First-principles data

HSE predicts that an O dangling bond (backed by one Si) near the interface of SiO2 on Si(110) (model 2) (3.6 Å into the amorphous SiO2 from interface 2) (remark: one site in one model) has a net spin moment (charge state -1) of 0.00 μB, a length of the O atom's shortest bond, to Si (charge state -1) of 1.529 Å and an intrinsic atomic orbital (IAO) charge of the O atom (charge state -1) of -1.02 e.
transition-state theory on HSE06-D3(BJ)//r²SCAN+rVV10 predicts that MoO2Cl2 adsorbed on a full inhibitor layer of CF3C2H4SH (bound by CF3C2H4SH + NH2* → C3H4SF3* + NH3; 3.4 per nm²) on a-Si3N4 slab terminated by NH2 (4.3 nm⁻²) and NH (4.3 nm⁻²) (1.16 nm² cell, gas at 10 Pa) (remark: not checked against measurements; one patch of a glass that a learned potential made; the slab has a lower form; with estimated vibrations) has a log10 of the equilibrium fractional coverage by the intact molecule, ignoring reactions (400 °C) of -9.4.
HSE06 ΔSCF on r²SCAN+rVV10 geometries predicts that a Si atom (in C3H9Si; bonded to 3 C, and to O of the surface) of the adsorbed product of the step O-H* + SiMe3(NMe2) → O-SiMe3* + HNMe2 on hydroxylated (111)-oriented slab of bixbyite Y2O3 with 3.1 bridged OH groups per nm² (coverage 0.52 per nm²) (remark: not checked against measurements; the product may have lower forms) has a core-level Si 2p3/2 binding-energy shift (relative to Si bonded to N and 3 C in gaseous SiMe3(NMe2)) of -0.95 eV.
r²SCAN+rVV10 predicts that polar orthorhombic (Pca21) HfO2 with Sn on 18.8% of the cation sites (stress-free, one quasi-random Hf26Sn6O64 cell, uniform polarization reversal with the polar and spacer layers swapping roles) (remark: this method missed its lab check; real films switch at far lower fields) has an intrinsic coercive field from the path's steepest slope (forward) of 13.1 MV/cm and an intrinsic coercive field from the path's steepest slope (backward) of 14.4 MV/cm.
r²SCAN on HSE06 geometries predicts that a tin substitutional complexed with a nitrogen substitutional in c-silicon (charge 0, spin 1/2, about C3v symmetry, nucleus: Si with 1 N at 1.87 Å and 3 Si at 2.36 to 2.43 Å, 3.61 Å from the atom with the most spin, mean of 3 alike) (remark: the isotropic part lacks core polarization) has an isotropic ²⁹Si hyperfine coupling a of 2.35 MHz and an axial ²⁹Si hyperfine coupling b (A∥ = a + 2b) of -1.88 MHz.
ωB97X-D3(BJ) gives gaseous GeH2(NH3) (name: amminedihydridogermanium) a Hirshfeld charge on the Ge atom of -0.05 e, a Hirshfeld charge on each lone H on the central Ge of -0.13 e and a Hirshfeld charge on the ammine ligand of 0.31 e.
r²SCAN+rVV10//rev-vdW-DF2 gives the reaction Ru(C2H4)F4* → RuF4* + C2H4* on Ru(0001) (remark: the same calculation in rev-vdW-DF2 missed its lab check) an activation barrier from the adsorbed reactant of 0.69 eV.
ωB97M-V/SMD//B3LYP-D4 with no outer waters gives [Zn(C8H4O4)(H2O)5](aq) (octahedral, singlet, ligand bound by 1 carboxyl O; ligand, in any protonation state: phthalate) a Wiberg bond order from Zn to the ligand's carboxyl O of 0.14, a lowest Wiberg bond order from Zn to water of 0.10 and a highest Wiberg bond order from Zn to water of 0.11.
PBEsol ΔSCF on r²SCAN+rVV10 geometries gives a C atom (in C12H34HfN4; bonded to 2 H, N and C; one of 4 alike) of reacted Hf(NEtMe)4 (turned into C12H34HfN4 (with H2 from the slab, on O)) on SiO2(101) (α-cristobalite, single SiOH: 4.9 nm⁻²) (coverage 0.61 per nm²) (remark: not checked against measurements; other products may be lower) a core-level C 1s binding-energy shift (relative to C bonded to 2 H, N and C in gaseous Hf(NEtMe)4) of 0.97 eV.
HSE gives a rhodium dopant on a gallium site in α-gallium nitride (in its lowest form at each charge) (remark: not checked against measurements) a lowest principal value of the elastic dipole (positive if it expands the crystal) (charge 0) of 0.0 eV, a middle principal value of the elastic dipole (positive if it expands the crystal) (charge 0) of 7.4 eV and a highest principal value of the elastic dipole (positive if it expands the crystal) (charge 0) of 7.4 eV.
PBE0-D3(BJ)/SMD//B3LYP-D4 with no outer waters and a literature proton hydration energy gives [Ru(C3H4N2)(H2O)5]²⁺(aq) ⇌ [Ru(C3H4N2)(OH)(H2O)4]⁺(aq) + H⁺(aq) (ligand, in any protonation state: pyrazole) (remark: the same calculation in ωB97M-V/SMD missed its lab check; the method's mean absolute error on like measurements is 4.1 log units) a pKa at 25 °C of 10.5.
HISS predicts that an O vacancy in amorphous In-Ga-Zn oxide (In:Ga:Zn = 4:2:3) (mean over samples) (remark: a learned potential made the glass; not checked against measurements) has a transition level below conduction band (+2/0, between each charge's most stable site) of -0.01 eV.
r²SCAN+rVV10 gives a vacancy of Se beside a vacancy of Se across the layer in free-standing monolayer SnSe (puckered) (remark: depends on the cell's size; not checked against measurements) a binding energy (positive if they attract) (between neutral defects) of 0.53 eV.
ωB97X-D3(BJ) gives gas-phase ligand exchange between InF3 and SiH2Cl2 to form InClF2 and SiH2ClF a In-F distance (reacting bond in the first reactant) of 1.92 Å, a In-F Mayer bond order (reacting bond in the first reactant) of 0.91, a Hirshfeld charge on the In in the first reactant of 0.99 e, a Si-Cl distance (reacting bond in the second reactant) of 2.04 Å, a Si-Cl Mayer bond order (reacting bond in the second reactant) of 1.18 and a Hirshfeld charge on the Si in the second reactant of 0.35 e.
LDA predicts that the 8-formula-unit SrTiO3 perovskite supercell with 1 Sn substituted for Ti (stress-free, space group R3, pseudocubic axes a ≤ b ≤ c) (remark: not checked against measurements; omits the quantum motion that keeps real SrTiO3 non-polar; includes local shifts around the defects) has a mean polar displacement of Ti along a of 0.028 Å, a mean polar displacement of Ti along b of 0.028 Å and a mean polar displacement of Ti along c of 0.028 Å.
ωB97M-V/SMD//B3LYP-D4 predicts that the aqueous cleavage of the Ge-H bond of GeH(GeH3)2-H (a cluster model of germanium) by F⁻ (no further explicit waters, etchant at 1 mol/L, direct path with no adduct) (remark: this method missed its lab check; with so few waters the separated reactants lie too high, so the etchant seems too reactive) has an electronic energy of the reactant complex relative to the separated reactants of -3.5 kJ/mol and an electronic energy of the product complex relative to the separated reactants of 97.5 kJ/mol.
ωB97X-D3(BJ) predicts that gaseous WO2Cl⁻ (singlet, anion of: chlorodioxotungsten) has a Hirshfeld charge on the W atom of 0.21 e, a Hirshfeld charge on each O atom of -0.46 e and a Hirshfeld charge on the Cl atom of -0.29 e.
HSE06 on r²SCAN geometries gives B on C's site at the Si core of the basal 30° Shockley partial in SiC [P63mc] (4H polytype, Burgers vector 1/3⟨1-100⟩, line along ⟨11-20⟩, glide plane (0001), core structure: glide set, with its core atoms paired along the line, one defect per 12.3 Å of line) (remark: the same calculation in r2SCAN missed its lab check in Si) a binding energy to the dislocation (positive if they attract, charge -1) of 0.54 eV and a binding energy to the dislocation (positive if they attract, charge +1) of 2.59 eV.
LAK ΔSCF on r²SCAN geometries gives a Ga atom (with a share of the trapped electrons; neighbours O at 1.84, 1.89 and 1.96 Å; nearest metal Zn at 2.35 Å; 3.86 Å from the defect) at interstitial H (charge -1; as a hydroxyl; nearest metals Zn at 2.4 Å, Zn at 2.4 Å, Zn at 2.4 Å, Ga at 2.9 Å and Zn at 2.9 Å) in amorphous Ga-Zn oxide (Ga:Zn = 1:5) (remark: not checked against measurements; a learned potential made the glass; metals trap two of the electrons, and in HSE06 such forms are almost never as stable as charge +1; without the cell's charged background, about 0.2 eV higher per unit of positive charge) a core-level Ga 2p binding-energy shift (relative to its element's mean in the defect-free film) of -0.83 eV.
HSE06 on r²SCAN geometries gives an O atom (bonded to 2 Ga and 1 Zn at 1.80 to 1.99 Å) in amorphous InGaZnO4 of low density (4.75 g/cm³) (defect-free, quenched sample 4) (remark: such values missed their lab check; a learned potential made the glass) a quadrupole coupling C_Q of ¹⁷O of 5.99 MHz.
ωB97X-D3(BJ) predicts that the gas-phase reaction Mo(cyclo[CH2CHCHCHCHCHCH])(CO)2 + C6H5OH → MoH(cyclo[CH2CHCHCHCHCHCH])(OC6H5)(CO)2 (second reactant: a molecular model of a phenolic hydroxyl; surface modeled: an oxidised carbon mask, or a resist) (remark: a species has a lower, rearranged form) has a H-O distance (broken bond, in the product) of 3.53 Å, a H-O Mayer bond order (broken bond, in the product) of 0.00, a Mo-H distance (new bond in the product) of 1.70 Å, a Mo-H Mayer bond order (new bond in the product) of 0.79, a Mo-O distance (new bond in the product) of 2.09 Å and a Mo-O Mayer bond order (new bond in the product) of 0.63.
HSE predicts that V_Ge near the interface of Si0.75Ge0.25 grown pseudomorphically on Si(001) (3.4 Å into the Si0.75Ge0.25 from interface 1, at a site bonded to 2 Ge + 2 Si) (remark: one site in one model) has a net spin moment (charge state +1) of 1 μB, a shortest distance across the vacancy, Si-Ge (charge state +1) of 3.14 Å and a largest Hirshfeld spin of one atom, on Ge (charge state +1) of 0.37 μB.
r²SCAN gives an O atom (bonded to 1 Ga and 3 Zn; 3.69 Å from the defect) at interstitial H (charge -1; as a hydroxyl; nearest metals Ga at 2.3 Å, Zn at 2.4 Å, Zn at 2.7 Å, Zn at 2.8 Å and In at 3.0 Å) in non-crystalline In–Ga–Zn oxide with [In]:[Ga]:[Zn] = 1:3:6 (remark: such values missed their lab check; a learned potential made the glass; metals trap two of the electrons, and in HSE06 such forms are almost never as stable as charge +1) a quadrupole coupling C_Q of ¹⁷O of -1.49 MHz and a field-gradient asymmetry η of 0.52.
GGA-PBEsol gives the band of the bend of OH bonded to three Hf (mixed with the bend of OH bonded to two Hf; the higher in wavenumber of 2 such; one mode per cell) at the reacting site after the step O-H* + HfCl4 → O-HfCl3* + HCl on hydroxylated monoclinic HfO2(001) (bridging OH density 7.6 nm⁻²) (1.1 nm² cell) (remark: not checked against measurements; the product may have lower forms; rough, from few k-points) an infrared intensity (per cell, summed over both in-plane directions) of 100 km/mol.